Computed values

We ran r²SCAN on Heusler Co₂MnSi [Fm3̄m] and found that its largest atomic moment is 3.08 μB, its magnetisation is 1.34 T, its size of the spin polarisation at Fermi level is 100 % and its lead of parallel spins over the best other order is 182 meV per magnetic atom. In the lab, Co2MnSi (Fm-3m) shows an ordered moment of 3.57 μB (Heusler, for Mn) and a saturation magnetisation of 1.282 T (bulk).
When Co₂Zr₂TaN₅ [C2/m] is calculated with r²SCAN, the largest atomic moment is 1.91 μB, the magnetisation is 0.00 T and the lead of parallel spins over the best other order is -70 meV per magnetic atom.